Computed values

tetragonal PbTiO3 (P4mm), Be on Ti's site by r²SCAN with HSE06 band edges (remark: the host's gap is unsure; the carriers probably lie mostly on the host's atoms) → (-2/0) defect level above the top of the valence band 0.45 eV, (-2/0) defect level below the bottom of the conduction band 2.61 eV
the aqueous oxidation of the Si-P bond of SiH2(OH)-PH2 (a cluster model of phosphorus-doped silicon) by H2O2 with HF, 3 further explicit waters, etchant at 1 mol/L, its parts already together, multistep oxidation by LC-ωPBE-D3(BJ)/SMD//B3LYP-D4 (remark: this method missed its lab check) → Gibbs free energy barrier at 25 °C (largest rise from the reactants or any preceding minimum) 112.4 kJ/mol, log₁₀(k_TST/s⁻¹) per bond (25 °C, [preassociated etchant] = 1 M) -6.9
(101) surface of α-cristobalite SiO₂ with 4.9 Q³ silanols/nm², band of the O-H stretch of OH bonded to Si (2 modes per cell) at the reacting site after the step La-O-H* + HfCl4 → La-O-HfCl3* + HCl (earlier: LaCp3 binds at O-H and loses Cp as CpH, then H2O replaces the grafted group's Cp with OH, releasing CpH (twice)), 1.6 nm² surface cell by r²SCAN+rVV10 (remark: the product may have lower forms) → mean length of the bonds involved in the stretch 0.963 angstrom, axial component of the bond's Cartesian interatomic force constant 49.4 eV/Å²
ZrSi2 (Cmcm), Mn on Zr's site by r²SCAN (remark: not checked against measurements) → Mn impurity formation energy, referenced to bulk Mn and bulk Zr 2.68 eV
interstitial B at the coincidence interface of Si-terminated CoSi2(111) with N-terminated wurtzite AlN(000-1), one solute atom per 1.10 nm², matched at 9:13 surface cells, rotated by 13.9°, AlN strained by 0.7% and 0.7% by RPBE (remark: the same calculation in r2SCAN missed its lab check; an idealized interface, with no sites tried inside the AlN; it's nearly two separate defects in one place; may depend strongly on the coverage; on the faces it's nearly two separate defects; the conductor would break within itself first) → Rice-Wang embrittlement energy per solute atom, signed negative for embrittlers and positive for cohesion enhancers, solute ending up on the CoSi₂ fracture surface 0.30 eV
reaction Ru(C6H6)(chd)* + O* → Ru(cyclo[CCHCHCHCHCH])(chd)* + OH* on Ru(10-11), chd: 1,3-cyclohexadiene by r²SCAN+rVV10//rev-vdW-DF2 (remark: the same calculation in rev-vdW-DF2 missed its lab check) → transition-state energy relative to the separately adsorbed reactants 1.41 eV
diamond (carbon), Mg_C-As_C complex, charge 0, spin 1/2, about C3v symmetry, nucleus: C with 3 C at 1.52 to 1.53 Å and 1 As at 1.83 Å, 1.83 Å from the atom with the most spin, mean of 3 alike by PBEsol on HSE06 geometries → A_iso(¹³C) 11.5 MHz, b(¹³C) (where A∥ = a + 2b) 2.87 MHz, Voronoi spin population of the atom 0.026 electrons
hydroxylated hexagonal La₂O₃(0001) at a coverage of 10.0 OH per nm², reaction O-H* + ZrCl4 → O-ZrCl3* + HCl (first ligand exchange), 1.20 nm² supercell by RPBE//r²SCAN+rVV10 (remark: not checked against measurements) → E_rxn (separated products vs. separated reactants) -1.23 eV, reaction energy for the lowest-energy site found, between separated reactants and separated products -1.28 eV, reaction energy ΔE, separated reactants → adsorbed products (before desorption) -1.44 eV, desorption energy of the gas-phase product 0.20 eV
Si dangling bond (backed by three O) with added H near the interface of SiO2 on Si(001) under 1.5% biaxial compression, within non-crystalline SiO₂, 3.3 Å from interface no. 2 by HSE (remark: one site in one model; a lower structure may be missing; this method missed its lab check) → energy change on passivation, with atoms exchanged with H₂ molecules and the Fermi level at the centre of the silicon band gap (negative if energy is released) -1.97 eV
amorphous In-Ga-Zn oxide (In:Ga:Zn = 2:1:3), O atom (bonded to 2 In and 2 Zn; 3.16 Å from the defect) at interstitial H (charge -1; as a hydroxyl; nearest metals Zn at 2.4 Å, Ga at 2.4 Å, Zn at 2.4 Å, Zn at 2.7 Å and Ga at 3.1 Å) by r²SCAN (remark: not checked against measurements; a learned potential made the glass; it may ionize in a larger cell; metals trap two of the electrons, and in HSE06 such forms are almost never as stable as charge +1; without the cell's charged background, about 0.2 eV higher per unit of positive charge; with the core hole its sign may differ) → O 1s XPS binding energy shift (initial-state approximation) referenced to the mean of all O sites in the defect-free film 0.20 eV, initial-state O 1s core-level binding energy shift relative to the same atom in the defect-free structure 0.10 eV
one Li atom on free-standing pristine monolayer 1H-WSe₂, at 2% biaxial tension, where the atom settles on the sheet by r²SCAN+rVV10 (remark: the spin state depends on the k-mesh) → atomic moment of lithium by Hirshfeld analysis 0.00 μB, N↑ − N↓ 1 μB
inward diffusive transport of O at the mixed Al–Ru termination of RuAl(110), most weakly bound O adatom at a coverage of 5.3 atoms/nm² (4 per cell), the rest remaining adsorbed, from its most stable surface site to its most stable subsurface site within 2.15 Å of the surface by BEEF-vdW + harmonic transition-state theory on rescaled rev-vdW-DF2 geometries and vibrations (remark: not checked against measurements) → decimal logarithm of the rate constant k in reciprocal seconds at 200 °C -5.0, decimal logarithm of the rate constant k in reciprocal seconds at 300 °C -1.9, decimal logarithm of the rate constant k in reciprocal seconds at 400 °C 0.3